cubic Si (Fd-3m), Ni replacing Si at a full screw dislocation, Burgers vector 1/2⟨110⟩, line along ⟨110⟩, core structure: glide set, reconstructed with a double period, one defect per 15.4 Å of line
functional: HSE06 on r²SCAN geometries
remark: the same calculation in r2SCAN missed its lab check
binding energy to the dislocation (positive if they attract, Fermi level at mid-gap, charge 0 at the core and -1 in the bulk): 1.72 eV
binding energy to the dislocation (positive if they attract, charge 0): 1.72 eV

breakdown of Mo(CO)6* into Mo(CO)5* and CO* on an Mo(321) surface carrying a preadsorbed O layer of 10.8 atoms per nm², 1.67 nm² cell
functional: rev-vdW-DF2
remark: this method missed its lab check on clean surfaces' barriers; an adsorbed state may be short-lived; the layer rearranges into a higher form than its reference, and a lower one may exist
activation barrier from the adsorbed reactant: 0.19 eV

non-crystalline Ga-Zn oxide of metal composition Ga:Zn = 1:5, Ga atom (with a share of the trapped electrons; neighbours O at 1.83, 1.85 and 1.99 Å; nearest metal Ga at 2.42 Å; 1.27 Å from the defect) at an O vacancy (charge 0; the missing O was bonded to 2 Ga and 1 Zn; nearest metals Ga at 1.3 Å, Ga at 1.5 Å, Zn at 2.6 Å, Zn at 3.1 Å and Zn at 3.1 Å)
functional: r²SCAN
remark: such values missed their lab check; a learned potential made the glass
quadrupole coupling C_Q of ⁷¹Ga: 29.9 MHz
field-gradient asymmetry η: 0.60

the reactant complex of the gas-phase ligand exchange WH(O)F3 + AlH3 → WH2(O)F2 + AlH2F, singlet
functional: PBE0-D3(BJ)//ωB97X-D3(BJ)
remark: not checked against measurements
enthalpy at 298 K relative to the separated reactants: -110.5 kJ/mol